Simulation summary

Crystal & Space group & Case & Method & Atomic volume [Å^3/atom] \\
\hline
Sc6CuAuIn4 & I4/mmm, tetragonal & - & hybrid DFT (HSE06) & 21.2 \\
AuAgCl6 & R-3 & -1.5% biaxial strain in the (0001) plane & PBEsol+D3(BJ)-ATM & 21.8 \\
Ag3Cu2 & C2/m, monoclinic & - & DFT (r2SCAN) & 15.0 \\
IrCu2 & C2/m, monoclinic & - & DFT (PBEsol) & 12.4 \\